First-principles data

| Compound | Case | Functional | Remark | Co 2p3/2 chemical shift referenced to the substrate's own Co 2p3/2 line [eV] |
|---|---|---|---|---|
| clean Co(0001) surface | surface Co atom (bonded to 9 Co, and to Br of the adsorbate; 0.1 Å above the adsorbate-free surface's top heavy atom; one of 6 alike) beside reacted Br2 (split into 2 × Br (on Co)), at a coverage of 1.19/nm² | RPBE ΔSCF on r²SCAN+rVV10 geometries | other products may be lower; about the mean of a spin-split line | -0.20 |